[HSE06 ΔSCF on r²SCAN+rVV10 geometries] hydroxylated w-ZnO(10-10), 3.0 OH_t + 3.0 OH_b + 3.0 H2O per nm², C atom (in C2H3O2; bonded to 2 O and C) of reacted acetic acid (split into C2H3O2 (on Zn) and H (on O)), coverage = 0.75/nm2 (remark: other products may be lower; less sure, as electrons probably drifted into a level that the hole pulls down): binding energy Eb of the carbon 1s level with respect to the vacuum level of the surface without adsorbates (calibrated to one measured line) = 293.58 eV
[harmonic transition-state theory on r²SCAN+rVV10//rev-vdW-DF2] CH3OH* dissociation to CH2OH* and H* on Ir(111) with 1.9 preadsorbed methylcyclopentadienyl groups per nm², 1.61 nm² surface supercell (remark: the same calculation in rev-vdW-DF2 missed its lab check on clean surfaces' barriers; any barrier to entering the layer is left out): base-10 logarithm of the reaction probability per incident gas molecule at 300 °C, if not blocked by the layer = -3.5
[r²SCAN on HSE06 geometries] hafnon (HfO4Si), Hf-site Ti paired with O-site N (TiHf–NO), charge 0, spin 1/2, about Cs symmetry, nucleus: O with 1 Si at 1.62 Å and 2 Hf at 2.11 to 2.26 Å, 2.84 Å from the atom with the most spin, mean of 2 alike (remark: the sign means little, as η is near 1): eQV_zz/h at the ¹⁷O nucleus = -2.56 MHz
[r2SCAN] Zr diffusion along the Σ13 (320)[001] symmetric tilt grain boundary in fcc Cu (remark: this method missed its lab check): ΔE_sub of Zr relative to the most stable Zr state there = 0.00 eV, energy of the Zr–vacancy pair on the Cu lattice sites above the Zr ground-state configuration there = 0.04 eV, relative stability of the Zr interstitial/interstitialcy (energy above the lowest-energy Zr state there) = 0.06 eV
[PBEsol] Mg at the Cu(111)/Al-terminated wurtzite AlN(0001) coincidence interface, interfacial solute density of one atom per 0.72 nm², 13:9 surface cells in coincidence at 13.9°, AlN side strained by -2.2% and -2.2% (remark: the same calculation in r2SCAN missed its lab check; an idealized interface, with no sites tried inside the AlN; the conductor would break within itself first): Rice-Wang ΔW_sep per solute, solute retained on the cleaved Cu surface (< 0 embrittling) = -0.52 eV
[r2SCAN] N dangling bond (backed by two Si) with added H near the interface of Si3N4 on the polar faces of GaN, 3.4 Å inside the a-Si3N4 layer, measured from interface 2 with the N-face (000-1) of GaN (remark: one site in one model; a lower structure may be missing; a form with H as a separate proton is probably lower; not checked against measurements): energy released on binding a free H atom, with the defect in charge state 0 both before and after = 4.26 eV, Eb vs. free H atom (EF = EV of GaN, positive when bound) = 4.26 eV
[TASK on r²SCAN+rVV10 geometries] shorted thin-film capacitor of wurtzite-structured Al0.67Sc0.33N(0001) with Ti-terminated TiN(111) as top and bottom electrodes, 8 cation planes thick, ordered alloy with zigzag chains of the rarer cation, rock-salt TiN strained to fit the film, abrupt single-domain model, with Pt in place of the metal of the electrode's first plane at its top interface, at the top electrode (remark: the same calculation in r2SCAN+rVV10 missed its lab check; the electrode is strained by up to 5.6%; an electrode reconstructed; includes any change in the interface's bonding): electron barrier with polarization pointing away from the electrode minus that with it pointing toward the electrode = -0.67 eV
[rev-vdW-DF2] the reaction WO(C2H5)F3* → WO(C2H4)F3* + H* on W(110): dTS(C-H), breaking bond = 1.56 angstrom, imaginary frequency of the transition state (magnitude, rigid slab) = 961 cm-1, net adsorbate charge at the transition state from Bader analysis = -1.79 e, ΔZPE‡ (forward) = -0.21 eV
[transition-state theory on r²SCAN+rVV10 with rev-vdW-DF2's prefactor] single Zn adatom on clean RuAl(110) (remark: this method missed its lab check on barriers; the program warned about an electronic state; the slab's magnetism may be an artefact): hopping rate per path in the easiest direction at 25 °C = 690000 s⁻¹, hopping rate per path in the easiest direction at 100 °C = 1.7e+07 s⁻¹, hopping rate per path in the easiest direction at 250 °C = 6.2e+08 s⁻¹, hopping rate per path in the easiest direction at 400 °C = 4.7e+09 s⁻¹
[HSE06-D3(BJ)//r²SCAN+rVV10] hydroxylated monoclinic ZrO2(-111) surface bearing 2.3 terminal OH, 2.3 bridging OH and 2.3 H2O per nm², reaction O-H* + MoO2Cl2 → O-MoO2Cl* + HCl (first ligand exchange), 1.33 nm² surface cell (remark: not checked against measurements; other bonds change too): ΔE from infinitely separated reactants to infinitely separated products = -1.50 eV, relative energy of the adsorbed product state before desorption (separated reactants = 0) = -2.03 eV, ΔE_des (gaseous product) = 0.53 eV
[HSE06] periclase (MgO), Mg-site Tc (TcMg), charge +2, spin 3/2, about Oh symmetry, nucleus: O with 1 Tc at 2.02 Å and 5 Mg at 2.15 to 2.24 Å, 2.02 Å from the atom with the most spin, mean of 6 alike: p contribution to the site's PAW-sphere spin magnetisation = 0.056 electrons
[LAK on r²SCAN geometries] In-Ga-Zn oxide (amorphous, 2:1:1 metal atomic ratio), O atom (bonded to 3 In; 3.19 Å from the defect) at interstitial H (charge +1; as a hydroxyl; nearest metals In at 2.5 Å, In at 2.5 Å, Ga at 2.5 Å, Ga at 2.5 Å and In at 2.9 Å) (remark: such values missed their lab check; a learned potential made the glass): nuclear quadrupole coupling constant C_Q of ¹⁷O = 5.24 MHz